DFT results

Ru transport along the coincidence interface of Cu(111) with TaN(0001) of WC type, Ta-terminated, near-coincidence 4:3 cell, rotated through 30°, TaN layer under -0.6% and -0.6% in-plane strain / PBEsol (remark: the same calculation in r2SCAN missed its lab check; an idealized interface; may depend on the cell's width) / migration barrier of the pair of substitutional Ru and a vacancy on Cu sites (along [-101]) 1.21 eV / migration barrier of the pair of substitutional Ru and a vacancy on Cu sites (along [1-21]) 1.21 eV